r²SCAN run on orthorhombic ordered In0.4Ga0.6P (Imm2), -1.6% (100) biaxial strain finished: electron effective mass = 0.38 m_e
SCAN+rVV10 run on C8H9NOS (P-1), at 1.5 GPa (remark: doubtful) finished: electron effective mass = 2.92 m_e